Ca₂SnS₄ (Pbam) was studied in r2SCAN+D3(BJ)-ATM, where its volume equals 22.5 Å³ per atom.
MoAuAl (I4mm) was studied in r²SCAN, where its volume equals 15.7 Å³ per atom.